Computed values

According to Boltzmann equation in r2SCAN, with Cd's mass set to 24.3, BeCd₄Te₅ [I4̄, no. 82] (temperature: 300, grain: 20, mass of: Cd, mass: 24.3) has an average lattice thermal conductivity at 300 K (BTE, r2SCAN) with the atomic mass of one element changed of 7.08 W/(m·K), a r2SCAN Boltzmann-transport lattice thermal conductivity κl along the best-conducting direction at 300 K after mass substitution on one element of 7.35 W/(m·K), a lattice thermal conductivity along the least conductive direction at 300 K (BTE, r2SCAN, one element's atomic mass modified) of 6.55 W/(m·K), a ratio of maximum to minimum directional lattice thermal conductivity at 300 K from the Boltzmann transport equation with r2SCAN and an altered atomic mass for one element of 1.12, a direction-averaged κL at 300 K without isotope scattering (r2SCAN phonon BTE, modified atomic mass for one element) of 7.26 W/(m·K) and a mean fractional linewidth ⟨Γ/ω⟩ at T = 300 K from the phonon BTE (r2SCAN, one element assigned a different mass) of 1.12 %. At the r2SCAN meta-GGA level, the skutterudite Ir₂Sn₃Se₃(011̄2) surface (remark: may be polar) shows a surface energy per unit area of 1.13 J m⁻². According to r2SCAN+rVV10, the (102) surface of ZnAlSbTe [Pmm2] (remark: may be polar) has a surface energy per unit area of 0.68 J m⁻². At the HSE06+D3 level, ZnInAsTe [R3m] shows a theoretical minimum vertical gap between the valence and conduction bands of 1.15 eV, a D_calc of 5.78 g/cc and an energy above the lowest-energy combination of other phases of 15 meV per atom. At the phonons alone in r2SCAN, at 300 K level, ZnZr₃C [Cmcm, no. 63] shows an electronic mean free path ℓ at T = 300 K from r²SCAN, with any spin–orbit coupling correction included of 3.2 nm and a resistivity due to phonon scattering at 300 K, calculated with the r2SCAN functional and any correction for spin-orbit interaction of 60.91 μΩ·cm. According to Boltzmann equation in r2SCAN, In₂CuAsTe₂ [I4̄m2, no. 119] has a proportion of κL due to wave-like phonon tunnelling at 300 K (Boltzmann equation, r2SCAN) of 0.78 % and a mode-averaged phonon linewidth normalized by frequency at 300 K with the r2SCAN meta-GGA of 1.3 %. At the DFT (PBEsol) level, CuGd₃O₆ [P1̄, no. 2] shows a maximum local magnetic moment of 6.77 μB, a μ_0M_s of 0.00 T and an energy change from FM to the most stable non-FM ordering of -7 meV per magnetic atom. According to r2SCAN meta-GGA, Ga₃Co₄V [I4/mmm, no. 139] has an intermediate principal plasma energy normalized to the largest of 1, a solar absorptance αs (flat surface) of 46 %, a visible light transmission (VLT) at 200 nm film thickness of 0.00 %, a plasmonic quality factor −ε1/ε2 at 555 nm of 0.00, a spectral reflectance at 555 nm of 53 % and a reflectance difference between polarizations at 555 nm of 2 points.